Calculated properties

Formula & Case & Theory & Remark & E$_{T}$,vert(0→+1) − E$_{V}$(In$_{0.5}$Ga$_{0.5}$As) [eV] & E$_{rel}$ (q: 0 → +1, after the vertical transition) [eV] & Offset ΔQ of the potential energy minima in the configuration coordinate diagram, +1/0 [amu^½ Å] \\
\hline
interstitial H near the interface of Al2O3 on As-terminated In0.5Ga0.5As(001) & d = 1.3 Å into In$_{0.5}$Ga$_{0.5}$As from interface #2, lower As-term. In$_{0.5}$Ga$_{0.5}$As(001) face/Al$_{2}$O$_{3}$, CN = 1 (As) for q = +1, CN = 1 (As) for q = -1 & HSE & one site in one model; one charge is only metastable; a charge may be bound only by the small cell; this method missed its lab check; includes rebonding & 0.08 & 0.69 & 17.6 \\